Calculated properties

* tetragonal Sr2Pd3AuBi4 (space group P-4m2): PET-MAD-S 1.6 (machine-learned potential) (remark: without LO-TO splitting) highest zone-center phonon frequency 160 cm⁻¹
* rhombohedral CsZnAs3O6 (space group R3): MACE-MPA-0 (machine-learned potential) (remark: without LO-TO splitting) highest zone-center phonon frequency 777 cm⁻¹
* tetragonal Ta2MnFeIr2Al2 (space group P-4m2): LDA (remark: without LO-TO splitting) highest zone-center phonon frequency 351 cm⁻¹
* monoclinic VNO2F6 (space group C2/m): SevenNet-l3i5+D3(BJ) (machine-learned potential) (remark: doubtful: it relaxed to a cell whose proportions differ from the given one's by over 8%; without LO-TO splitting) highest zone-center phonon frequency 2464 cm⁻¹
* trigonal Ca3MgFe2O9 (space group P-3m1): PET-OMat-S (machine-learned potential) (remark: without LO-TO splitting) highest zone-center phonon frequency 663 cm⁻¹
* monoclinic CoPtTi2Si4 (space group Pm): MACE-MPA-0 (machine-learned potential) (remark: doubtful: it relaxed to a cell whose proportions differ from the given one's by over 8%; without LO-TO splitting) highest zone-center phonon frequency 337 cm⁻¹
* orthorhombic TiAgCu2 (space group Pmm2): SevenNet-0 (machine-learned potential) (remark: without LO-TO splitting) highest zone-center phonon frequency 238 cm⁻¹
* orthorhombic C3H5N3O8 (space group Cmc2_1): MACE-MPA-0+D3(BJ) (machine-learned potential) (remark: without LO-TO splitting) highest zone-center phonon frequency 3142 cm⁻¹